Calculated properties

| Compound | Symmetry | Case | Theory | Result |
|---|---|---|---|---|
| ordered In0.25Ga0.75N | No. 215 | ε_[110] = +1%, uniaxial | r2SCAN | crystal density 6.325 g cm⁻³; avg. NN distance rNN 1.989 Å; d_min(Ga–first shell) 1.970 Å; d_max from Ga to its first coordination shell 1.976 Å; mean lateral strain ε_lat -0.277 % |
| InSi | No. 63 | - | r2SCAN | crystal density 5.354 g cm⁻³; avg. NN distance rNN 2.590 Å; unit-cell edge length a 5.433 Å; cell length b 8.706 Å; lattice parameter c 3.749 Å; average In-site bond length (6 nearest neighbors) 3.008 Å |
| FeV3 | No. 223 | ε_biax = -2.25% in the (001) plane | r2SCAN | crystal density 7.276 g cm⁻³; avg. NN distance rNN 2.343 Å; d_min(V–first shell) 2.255 Å; d_max from V to its first coordination shell 2.832 Å; out-of-plane strain ε⊥ for the (001) orientation 1.433 % |
| ScMnCo4 | F-43m | - | PBEsol | crystal density 7.493 g cm⁻³; avg. NN distance rNN 2.490 Å; unit-cell edge length a 6.676 Å; average Sc-site bond length (16 nearest neighbors) 2.799 Å |
| As2BiIn4N | No. 160 | - | r2SCAN | crystal density 6.363 g cm⁻³; avg. NN distance rNN 2.495 Å; unit-cell edge length a 4.202 Å; lattice parameter c 42.62 Å; average Bi-site bond length (4 nearest neighbors) 2.857 Å |
| C3PZr4 | No. 221 | - | r2SCAN | crystal density 6.185 g cm⁻³; avg. NN distance rNN 2.438 Å; unit-cell edge length a 4.876 Å; average bond length from C to its 6 closest atoms 2.438 Å; average bond length from P to its 6 closest atoms 2.438 Å |
| C5Nb2Si2Ti | No. 160 | - | r2SCAN | crystal density 4.655 g cm⁻³; avg. NN distance rNN 1.962 Å; unit-cell edge length a 3.245 Å; lattice parameter c 41.05 Å; average Ti-site bond length (4 nearest neighbors) 2.025 Å |
| ordered Zn0.25Hg0.75S0.5Te0.5 | No. 160 | - | r2SCAN | crystal density 7.081 g cm⁻³; avg. NN distance rNN 2.595 Å; unit-cell edge length a 4.339 Å; lattice parameter c 42.56 Å; average Zn-site bond length (4 nearest neighbors) 2.646 Å |
| Mg3RhCd2 | P4/mmm | - | PBEsol | crystal density 6.077 g cm⁻³; avg. NN distance rNN 2.829 Å; unit-cell edge length a 3.277 Å; average Cd-site bond length (14 nearest neighbors) 3.134 Å |
| ordered Zn2Si0.5Ge0.5O4 | No. 216 | - | r2SCAN | crystal density 5.826 g cm⁻³; avg. NN distance rNN 1.820 Å; unit-cell edge length a 8.237 Å; average bond length from Ge to its 4 closest atoms 1.774 Å; average bond length from Si to its 4 closest atoms 1.666 Å |
| Ga2MgO3Se | No. 1 | - | r2SCAN | crystal density 4.473 g cm⁻³; avg. NN distance rNN 1.947 Å; unit-cell edge length a 4.683 Å; cell length b 5.145 Å; lattice parameter c 5.321 Å; average O-site bond length (3 nearest neighbors) 1.905 Å |
| TlAlCl2F4 | C2/m | - | r2SCAN | crystal density 4.892 g cm⁻³; avg. NN distance rNN 1.994 Å; unit-cell edge length a 9.673 Å; cell length b 6.307 Å; lattice parameter c 4.828 Å; β angle of the conventional unit cell 119.3 ° |